hexagonal Ba2La3Si7 in P-62m, hexagonal, (11-20)-oriented surface, half a layer of La termination above Ba2Si by r2SCAN => work function 2.4 eV
fluoralforsite (Ba5(PO4)3F), (0001)-oriented surface, half a layer of Ba termination above 3 O by r2SCAN => surface energy 0.5 J/m2